DFT results

GFN1-xTB (tight binding) run on ZrTi3Se12 (Cm, No. 8), -1% axial strain in the [100] direction finished: mean density of states in a window of roughly ±0.4 eV centred on EF = 0.637 states/eV per atom